DFT results

HSE06 + Boltzmann transport with a constant mean free path gives B33 HfPt (space group Cmcm) (r2SCAN structure, axes a < c < b) (remark: the same calculation in r2SCAN missed its lab check; the lattice has imaginary phonons at 295 K in one or more functionals) a n_H(295 K) from the magnitude of the mean Hall coefficient of 7.87 ×10²² cm⁻³ and a carrier Hall mobility normalised to a mean free path of 1 nm at 295 K of 0.453 cm² V⁻¹ s⁻¹.

r2SCAN + Boltzmann transport with a constant mean free path predicts that A15 Mo₃Pt (space group Pm3̄n) (r2SCAN structure) (remark: this method missed its lab check; the lattice has imaginary phonons at 295 K in one or more functionals; the bands' parts of the mean Hall coefficient nearly cancel, so unequal scattering could change even its sign) has a n_H(295 K) from the magnitude of the mean Hall coefficient of 13.7 ×10²² cm⁻³ and a carrier Hall mobility normalised to a mean free path of 1 nm at 295 K of 0.485 cm² V⁻¹ s⁻¹.

r2SCAN+SOC + Boltzmann transport with a constant mean free path predicts that Hf₂Be₁₇ intermetallic (space group R3̄m) (r2SCAN structure) (remark: the same calculation in r2SCAN missed its lab check) has a n_H(295 K) from the magnitude of the mean Hall coefficient of 2.15 ×10²² cm⁻³ and a carrier Hall mobility normalised to a mean free path of 1 nm at 295 K of 1.58 cm² V⁻¹ s⁻¹.

LAK + Boltzmann transport with a constant mean free path gives the lanthanum rhodium silicide La₂RhSi₃ (space group P6/mmm) (r2SCAN structure) (remark: the same calculation in r2SCAN missed its lab check) a n_H(295 K) from the magnitude of the mean Hall coefficient of 1.26 ×10²² cm⁻³ and a carrier Hall mobility normalised to a mean free path of 1 nm at 295 K of 1.55 cm² V⁻¹ s⁻¹.

HSE06 + Boltzmann transport with a constant mean free path predicts that HfRuSi (space group Ima2) (r2SCAN structure, axes c < a < b) (remark: the same calculation in r2SCAN missed its lab check; so anisotropic that a polycrystal's value can lie far from the mean) has a n_H(295 K) from the magnitude of the mean Hall coefficient of 1.44 ×10²² cm⁻³ and a carrier Hall mobility normalised to a mean free path of 1 nm at 295 K of 1.24 cm² V⁻¹ s⁻¹.

PBEsol + Boltzmann transport with a constant mean free path predicts that Nb2OsB2 (space group P4/mnc) (r2SCAN structure) (remark: the same calculation in r2SCAN missed its lab check) has a n_H(295 K) from the magnitude of the mean Hall coefficient of 3.89 ×10²² cm⁻³ and a carrier Hall mobility normalised to a mean free path of 1 nm at 295 K of 0.928 cm² V⁻¹ s⁻¹.

HSE06 + Boltzmann transport with a constant mean free path predicts that CIY (space group C2/m) (r2SCAN structure, axes b < a < c) (remark: the same calculation in r2SCAN missed its lab check; without dispersion, so weakly bound layers or chains may lie too far apart; so anisotropic that a polycrystal's value can lie far from the mean; numerically unsure, as it hardly conducts in one direction) has a n_H(295 K) from the magnitude of the mean Hall coefficient of 0.172 ×10²² cm⁻³.

r2SCAN + Boltzmann transport with a constant mean free path gives La₂Ni₂In intermetallic (space group Pbam) (r2SCAN structure, axes c < a < b) (remark: this method missed its lab check; so anisotropic that a polycrystal's value can lie far from the mean) a n_H(295 K) from the magnitude of the mean Hall coefficient of 1.79 ×10²² cm⁻³ and a carrier Hall mobility normalised to a mean free path of 1 nm at 295 K of 1.62 cm² V⁻¹ s⁻¹.

PBEsol + Boltzmann transport with a constant mean free path predicts that the molybdenum cobalt boride Mo₂CoB₂ (space group Immm) (r2SCAN structure, axes a < b < c) (remark: the same calculation in r2SCAN missed its lab check) has a n_H(295 K) from the magnitude of the mean Hall coefficient of 15.0 ×10²² cm⁻³ and a carrier Hall mobility normalised to a mean free path of 1 nm at 295 K of 0.389 cm² V⁻¹ s⁻¹.

HSE06 + Boltzmann transport with a constant mean free path predicts that YPt₂Sn intermetallic (space group P6₃/mmc) (r2SCAN structure) (remark: the same calculation in r2SCAN missed its lab check; so anisotropic that a polycrystal's value can lie far from the mean) has a n_H(295 K) from the magnitude of the mean Hall coefficient of 1.88 ×10²² cm⁻³ and a carrier Hall mobility normalised to a mean free path of 1 nm at 295 K of 2.23 cm² V⁻¹ s⁻¹.

PBEsol + Boltzmann transport with a constant mean free path predicts that the rubidium copper selenide Rb₃Cu₈Se₆ (space group C2/m) (r2SCAN structure, axes b < c < a) (remark: the same calculation in r2SCAN missed its lab check; so anisotropic that a polycrystal's value can lie far from the mean) has a n_H(295 K) from the magnitude of the mean Hall coefficient of 0.773 ×10²² cm⁻³ and a carrier Hall mobility normalised to a mean free path of 1 nm at 295 K of 1.50 cm² V⁻¹ s⁻¹.

r2SCAN+SOC + Boltzmann transport with a constant mean free path gives the scandium rhodium carbide ScRh₃C (space group Pm3̄m) (r2SCAN structure) (remark: the same calculation in r2SCAN missed its lab check; its Fermi surface is small, so slight doping could change this greatly) a n_H(295 K) from the magnitude of the mean Hall coefficient of 0.428 ×10²² cm⁻³ and a carrier Hall mobility normalised to a mean free path of 1 nm at 295 K of 0.662 cm² V⁻¹ s⁻¹.

PBEsol + Boltzmann transport with a constant mean free path predicts that Sc5Pt9Si7 (space group P-6) (r2SCAN structure) (remark: the same calculation in r2SCAN missed its lab check; so anisotropic that a polycrystal's value can lie far from the mean) has a n_H(295 K) from the magnitude of the mean Hall coefficient of 0.423 ×10²² cm⁻³ and a carrier Hall mobility normalised to a mean free path of 1 nm at 295 K of 2.07 cm² V⁻¹ s⁻¹.

r2SCAN+SOC + Boltzmann transport with a constant mean free path gives Ca₃Au intermetallic (space group Pnma) (r2SCAN structure, axes c < a < b) (remark: the same calculation in r2SCAN missed its lab check) a n_H(295 K) from the magnitude of the mean Hall coefficient of 2.17 ×10²² cm⁻³ and a carrier Hall mobility normalised to a mean free path of 1 nm at 295 K of 1.09 cm² V⁻¹ s⁻¹.

HSE06 + Boltzmann transport with a constant mean free path gives LaTiGe3 (space group P63/mmc) (r2SCAN structure) (remark: the same calculation in r2SCAN missed its lab check) a n_H(295 K) from the magnitude of the mean Hall coefficient of 1.00 ×10²² cm⁻³ and a carrier Hall mobility normalised to a mean free path of 1 nm at 295 K of 2.01 cm² V⁻¹ s⁻¹.

r2SCAN + Boltzmann transport with a constant mean free path predicts that LaPt₅ intermetallic (space group P6/mmm) (r2SCAN structure) (remark: this method missed its lab check; the bands' parts of the mean Hall coefficient nearly cancel, so unequal scattering could change even its sign; so anisotropic that a polycrystal's value can lie far from the mean) has a n_H(295 K) from the magnitude of the mean Hall coefficient of 6.40 ×10²² cm⁻³ and a carrier Hall mobility normalised to a mean free path of 1 nm at 295 K of 0.906 cm² V⁻¹ s⁻¹.

r2SCAN+SOC + Boltzmann transport with a constant mean free path predicts that La3GaBr3 (space group Pm-3m) (r2SCAN structure) (remark: the same calculation in r2SCAN missed its lab check; without dispersion, so weakly bound layers or chains may lie too far apart) has a n_H(295 K) from the magnitude of the mean Hall coefficient of 0.574 ×10²² cm⁻³ and a carrier Hall mobility normalised to a mean free path of 1 nm at 295 K of 2.30 cm² V⁻¹ s⁻¹.

PBEsol + Boltzmann transport with a constant mean free path predicts that Sc₂RuIn intermetallic (space group P4/mmm) (r2SCAN structure) (remark: the same calculation in r2SCAN missed its lab check) has a n_H(295 K) from the magnitude of the mean Hall coefficient of 1.24 ×10²² cm⁻³ and a carrier Hall mobility normalised to a mean free path of 1 nm at 295 K of 2.88 cm² V⁻¹ s⁻¹.

PBEsol + Boltzmann transport with a constant mean free path predicts that Ni3Sn-type AlLa₃ (space group P6₃/mmc) (r2SCAN structure) (remark: the same calculation in r2SCAN missed its lab check) has a n_H(295 K) from the magnitude of the mean Hall coefficient of 4.22 ×10²² cm⁻³ and a carrier Hall mobility normalised to a mean free path of 1 nm at 295 K of 0.992 cm² V⁻¹ s⁻¹.

LAK + Boltzmann transport with a constant mean free path predicts that LiMgPdSn intermetallic (space group F4̄3m) (r2SCAN structure) (remark: the same calculation in r2SCAN missed its lab check) has a n_H(295 K) from the magnitude of the mean Hall coefficient of 2.40 ×10²² cm⁻³ and a carrier Hall mobility normalised to a mean free path of 1 nm at 295 K of 2.15 cm² V⁻¹ s⁻¹.

r2SCAN+SOC + Boltzmann transport with a constant mean free path gives CsCl-type RuTi (r2SCAN structure) (remark: the same calculation in r2SCAN missed its lab check) a n_H(295 K) from the magnitude of the mean Hall coefficient of 2.87 ×10²² cm⁻³ and a carrier Hall mobility normalised to a mean free path of 1 nm at 295 K of 1.31 cm² V⁻¹ s⁻¹.

r2SCAN+SOC + Boltzmann transport with a constant mean free path gives La₃HfBi₅ intermetallic (space group P6₃/mcm) (r2SCAN structure) (remark: the same calculation in r2SCAN missed its lab check; without dispersion, so weakly bound layers or chains may lie too far apart; so anisotropic that a polycrystal's value can lie far from the mean) a n_H(295 K) from the magnitude of the mean Hall coefficient of 0.502 ×10²² cm⁻³.

PBEsol + Boltzmann transport with a constant mean free path predicts that LaTe3 (space group Cmcm) (r2SCAN structure, axes a < c < b) (remark: the same calculation in r2SCAN missed its lab check; without dispersion, so weakly bound layers or chains may lie too far apart; may not be converged; so anisotropic that a polycrystal's value can lie far from the mean; numerically unsure, as it hardly conducts in one direction) has a n_H(295 K) from the magnitude of the mean Hall coefficient of 2.38 ×10²² cm⁻³.

HSE06 + Boltzmann transport with a constant mean free path predicts that 211 MAX phase AlCTa₂ (r2SCAN structure) (remark: the same calculation in r2SCAN missed its lab check; so anisotropic that a polycrystal's value can lie far from the mean) has a n_H(295 K) from the magnitude of the mean Hall coefficient of 1.88 ×10²² cm⁻³ and a carrier Hall mobility normalised to a mean free path of 1 nm at 295 K of 2.40 cm² V⁻¹ s⁻¹.